RhLa$_2$ (space group Pnma, orthorhombic), (001) surface
functional: r²SCAN
workfunction: 2.26 eV